## EuI2·2H2O [C2/c]
HSE06 hybrid DFT results
calculated bandgap energy: 3.54 eV

## C<sub>8</sub>H<sub>17</sub>N<sub>5</sub>O<sub>2</sub> [#2]
HSE06 hybrid DFT results
calculated bandgap energy: 5.23 eV

## Mg2SeBr2 [P-3m1]
HSE06 hybrid DFT results
calculated bandgap energy: 3.95 eV

## CoThBr (cobalt thorium bromide) [#164]
HSE06 hybrid DFT results
calculated bandgap energy: 0.00 eV